Simulation summary

Calculations on a neutral vacancy on the Cs sublattice in CsO2 (I4/mmm, No. 139) (under -2% of biaxial strain in the (001) plane, 24-atom cell, Cs-rich) with DFT-PBEsol yield a formation energy of 3.47 eV. Calculations on ordered Mg0.2Cd0.8Te(100) surface (Imm2, No. 44) (7.0 Å film) with DFT-PBE yield an electron affinity of 3.74 eV. Calculations on ordered Mg0.5Zn0.5Se (R3m, No. 160) with DFT-PBE yield an electron effective mass of 0.13 m_e. With r²SCAN+rVV10, we obtain for CuCo2BiO4 (P-1, No. 2) (remark: doubtful) a density of states within about 0.4 eV of the Fermi level of 0.238 states/eV per atom. With PET-OMat-S (machine-learned potential), we obtain for Te-site Br in SnTe2 (Pa-3, No. 205) (1 in 16) a substitution energy of -0.91 eV. With optB88-vdW, we obtain for a freestanding sheet of GeSb2Se4 (R3m, No. 160) (1 layer) a formation energy of -0.24 eV/atom. Calculations on orthorhombic SrCuO2(001) surface (4.0 Å film) with DFT-PBE yield an electron affinity of 3.78 eV. With rev-vdW-DF2, we obtain for the (001) surface of tetragonal WSi2 (I4/mmm) (3.9 Å film) a work function of 4.63 eV. When WSi2 (I4/mmm) is measured, the work function is 4.7 eV (300 K). With DFT-PBE, we obtain for Y2Sc3In3N8 (Pmm2, No. 25) a bulk modulus of 170 GPa. Calculations on a neutral In-on-Sc antisite in In2ScAlO4 (P-3m1) (32-atom cell, from the pure elements) with DFT-PBE yield a formation energy of 5.44 eV. With DFT-PBEsol, we obtain for AuCuSn2 (P-3m1, No. 164) a volume of 20.3 Å³/atom. With PBE+D3, we obtain for TeSe5 (P1, No. 1) a calculated band gap of 0.78 eV. With PBE+SOC, we obtain for Hf2Zr2CN3 (Cmmm) a density of states within about 0.4 eV of the Fermi level of 0.280 states/eV per atom. With DFT-r2SCAN, we obtain for B1 InN(001) surface (7.0 Å film) (remark: doubtful: it includes the strain energy of another functional's geometry) a surface energy of 0.99 J/m2. With HSE06@PBE, we obtain for the (110) surface of GeSiO4 (C2221) (5.1 Å film) an electron affinity of 3.86 eV. Calculations on a freestanding sheet of GaScO3 (P3m1, No. 156) (2 layers) with PBE+D3(BJ) (remark: doubtful) yield a work function of 4.30 eV.